{"formula": "orthorhombic GaAgSiS4", "sg": "I222, orthorhombic", "xc": "HSEsol", "energy of formation [eV/atom]": -0.62}
{"formula": "tetragonal Re4PrB4", "sg": "P4_2/n, tetragonal", "xc": "PBE", "energy of formation [eV/atom]": -0.31}
{"formula": "tetragonal CrMnSr2O6", "sg": "I4/mmm, tetragonal", "xc": "r2SCAN+U", "energy of formation [eV/atom]": -2.58}
{"formula": "orthorhombic TaCuTe3", "sg": "Pnma, orthorhombic", "xc": "r2SCAN+D4", "energy of formation [eV/atom]": -0.32}
{"formula": "rhombohedral NbYCa2O6", "sg": "R-3, rhombohedral", "xc": "r2SCANh", "energy of formation [eV/atom]": -3.38}
{"formula": "orthorhombic ScY7O12", "sg": "I2_12_12_1, orthorhombic", "xc": "r2SCAN", "energy of formation [eV/atom]": -3.86}
{"formula": "trigonal YOHSe", "sg": "P3m1, trigonal", "xc": "r2SCAN+rVV10", "energy of formation [eV/atom]": -2.17}
{"formula": "tetragonal Ba4KSb3O", "sg": "I4/mcm, tetragonal", "xc": "r2SCAN+rVV10", "energy of formation [eV/atom]": -1.58}
{"formula": "rhombohedral In2AgPd3Zr2", "sg": "R3m, rhombohedral", "xc": "r2SCAN", "energy of formation [eV/atom]": -0.61}
{"formula": "MgF2·5H2O", "sg": "P-1", "xc": "r2SCAN+D3", "energy of formation [eV/atom]": -1.49}
{"formula": "USiB", "sg": "P63/mmc", "xc": "r2SCAN", "energy of formation [eV/atom]": -0.46}
{"formula": "cubic ScLiK2H6", "sg": "Fm-3m, cubic", "case": "without spin polarization", "xc": "r2SCAN", "energy of formation [eV/atom]": -0.39}